At the r²SCAN+rVV10 level, a Pt_Pd center in Ca2PdCuP2 (P-6m2) (on 1 of 4 sublattice sites) shows a substitution energy E_sub of -0.35 eV.
At the MACE-MPA-0 (machine-learned potential) level, Ta substituting for Zr in Sr2ZrPbO6 (P21/c) (1 in 4) shows a substitution energy E_sub of -0.16 eV.
At the PET-MAD-S 1.6 (machine-learned potential) level, a Ga_Sb center in La2YSb2 (P4/mbm) (on 1 of 16 sublattice sites) shows a substitution energy E_sub of 1.61 eV.
According to LDA, N substituting for O (next to 6 Cd) in Cd4HgO5 (C2/m) (1 in 15) (remark: doubtful: it includes the strain energy of another functional's geometry) has a substitution energy E_sub of 4.20 eV.
At the LDA level, an O_N center in MgLa4N (P-1) (on 1 of 6 sublattice sites) (remark: doubtful: it includes the strain energy of another functional's geometry) shows a substitution energy E_sub of -2.63 eV.
According to r2SCAN, a Sr_Rb center in RbGaCr2O8 (C2/m) (on 1 of 4 sublattice sites) (remark: doubtful) has a substitution energy E_sub of -2.25 eV.
According to PET-OMat-S (machine-learned potential), a Sb_Sn center in Ca4Sn3GeN8 (R-3m) (on 1 of 6 sublattice sites) has a substitution energy E_sub of 1.07 eV.
According to PET-OMat-S (machine-learned potential), a Rb-for-K substitution in K2ScRuO6 (Fm-3m, cubic) (substituted fraction x = 1/8) has a substitution energy E_sub of 0.38 eV.
According to HSE06, Te substituting for Sb (8-fold site) in BaCaZnSb2 (Cmc21) (1 in 12) (remark: doubtful) has a substitution energy E_sub of -0.42 eV.
At the LAK level, an Au_Ru center in WRu12 (Im-3) (on 1 of 24 sublattice sites) (remark: doubtful: it includes the strain energy of another functional's geometry) shows a substitution energy E_sub of 0.72 eV.
At the WC level, a Ga_Cd center in cubic perovskite rubidium trifluorocadmate (on 1 of 7 sublattice sites) (remark: doubtful: it includes the strain energy of another functional's geometry) shows a substitution energy E_sub of -0.32 eV.
At the LDA level, Cd substituting for Ag in Au3Ag2In3 (P63/mcm) (1 in 8) (remark: doubtful: it includes the strain energy of another functional's geometry) shows a substitution energy E_sub of -0.12 eV.
According to rMS-RPBEl, Pb substituting for Sn (4-fold site) in Ca2Rh4GaSn3 (C222) (1 in 9) (remark: doubtful: it includes the strain energy of another functional's geometry) has a substitution energy E_sub of 1.02 eV.
According to MACE-MPA-0 (machine-learned potential), Al substituting for Zn in Au7Zn (Fm-3m) (1 in 4) has a substitution energy E_sub of -0.31 eV.
At the PBEsol level, an Au_Hg center in Mg3Cd2HgS6 (P3m1) (on 1 of 4 sublattice sites) shows a substitution energy E_sub of 1.21 eV.
According to SevenNet-l3i5 (machine-learned potential), a Zn_Co center in NbCoB2 (Pnma) (on 1 of 8 sublattice sites) has a substitution energy E_sub of 1.38 eV.
At the vdW-DF3-opt2 level, a Cd_Cu center in BaLaCuO4 (I4mm) (on 1 of 5 sublattice sites) (remark: doubtful: it includes the strain energy of another functional's geometry) shows a substitution energy E_sub of 0.27 eV.
At the PET-OMat-S (machine-learned potential) level, a Se_P center in U2PN2 (P-3m1) (on 1 of 6 sublattice sites) shows a substitution energy E_sub of -0.38 eV.
At the HSE06 level, a Bi_Ge center (site 1 of 2) in IrPd3Ge2Si2 (Pm) (on 1 of 8 sublattice sites) (remark: doubtful: it includes the strain energy of another functional's geometry) shows a substitution energy E_sub of 1.56 eV.
According to r²SCAN+rVV10, a Pt_Ni center (14-fold site) in Ni2Ge (dinickel germanide) (P63/mmc) (on 1 of 24 sublattice sites) has a substitution energy E_sub of 0.06 eV.
At the PBEsol level, a Pd_Co center in LaCoIn5 (P4/mmm) (on 1 of 4 sublattice sites) shows a substitution energy E_sub of -1.28 eV.
At the HSE06 level, Ge substituting for Si (6-fold site) in Ni3Si4 (R-3m) (1 in 16) shows a substitution energy E_sub of 0.21 eV.
According to r²SCAN+SOC, Sb substituting for As in CdSnPAs (I212121) (1 in 8) (remark: doubtful: it includes the strain energy of another functional's geometry) has a substitution energy E_sub of 0.47 eV.
At the r2SCAN level, N substituting for O (site 4 of 4) in SrCaSn2O6 (Pmn21) (1 in 24) shows a substitution energy E_sub of 5.20 eV.